{"compound": "CuIr4La2As3", "space_group": "P-4m2, No. 115", "method": "r2SCAN", "field gradient's asymmetry (La)": 0.62}
{"compound": "CoS", "space_group": "P4/nmm, No. 129", "method": "r²SCAN+SOC", "orbital moments (spins along c, Co) [μB]": -0.006, "orbital moments (spins along a, Co) [μB]": 0.002}
{"compound": "Pm-3m ScPd3(111) on I-42d SiO2(101)", "method": "r²SCAN+rVV10", "interface dipole [eV]": -0.92}
{"compound": "Ga4Pt3IrLa2", "space_group": "P-4m2, No. 115", "method": "r2SCAN", "field gradient Vzz (Ir) [×10²¹ V/m²]": 6.29, "field gradient's asymmetry (Ir)": 0.00}
{"compound": "orthorhombic LaInO3", "space_group": "Pnma", "system": "La on In's site, in the growth that favours it most", "method": "r²SCAN with HSE06 band edges", "formation energy with Fermi level at valence band top (charge +1) [eV]": 0.78}
{"compound": "AgSr8N2", "space_group": "C2/m, No. 12", "method": "r²SCAN+rVV10", "plasma frequency [eV]": 1.42, "rms Fermi velocity [×10⁵ m/s]": 2.74, "resistivity times mean free path [×10⁻¹⁶ Ω m²]": 71.0, "lowest plasma frequency [eV]": 1.10, "highest plasma frequency [eV]": 1.60, "resistivity times mean free path along best axis [×10⁻¹⁶ Ω m²]": 60.4}
{"compound": "FeOs2O8", "space_group": "P-3", "method": "r2SCAN", "spin wave stiffness [meV Å²]": 795, "exchange stiffness [pJ/m]": 4.0}
{"compound": "CuPtRuHf", "space_group": "Pmmm, No. 47", "method": "r2SCAN", "field gradient Vzz (Pt) [×10²¹ V/m²]": 18.4, "field gradient's asymmetry (Pt)": 0.25}
{"compound": "Mo4Y2O15", "space_group": "P21/c, No. 14", "system": "at T = 300 K", "method": "r2SCAN", "median free path (heat carriers) [nm]": 22, "median lifetime (heat carriers) [ps]": 7.6}
{"compound": "AlMg2CuSe4", "space_group": "I-42m, No. 121", "system": "mobile holes (h⁺)", "method": "HSE06+SOC", "highest power factor over relaxation time (with a coefficient of at least 100 microvolt per K, 300 K) [×10¹⁰ W/(m K² s)]": 11}
{"compound": "Al3Au2La2", "space_group": "C2/m, No. 12", "method": "r2SCAN", "quadrupole coupling size (Au) [MHz]": 176, "highest NQR line (Au) [MHz]": 88.0}
{"compound": "KAgVBr6", "space_group": "C2", "method": "r²SCAN+U+rVV10 shifted to the HSE06 gap", "direct absorption at 589 nm [per μm]": 17}
{"compound": "AuRh8B5", "space_group": "C2/m, No. 12", "method": "r2SCAN", "field gradient Vzz (Au) [×10²¹ V/m²]": -3.62, "field gradient's asymmetry (Au)": 0.19, "quadrupole coupling size (Au) [MHz]": 47.8, "highest NQR line (Au) [MHz]": 24.1}
{"compound": "Sn3Pd12Mn", "space_group": "P4/mmm, No. 123", "method": "r²SCAN+SOC", "magnetic anisotropy constant [MJ/m³]": 0.011, "magnetic anisotropy energy [meV per magnetic atom]": 0.017}
{"compound": "Y5Si3 (10-10) [P63/mcm]/NbP (001) [I41md] interface", "method": "r²SCAN+rVV10", "remark": "the work of separation and contact potential missed their lab checks", "work of separation [J/m²]": 2.44, "contact potential [eV]": -1.52}
{"compound": "Nb3Ba4O10", "space_group": "I4/mmm, No. 139", "method": "r2SCAN", "reflectance (450 nm) [%]": 7, "reflectance (550 nm) [%]": 1, "reflectance (633 nm) [%]": 28, "reflectance (650 nm) [%]": 50}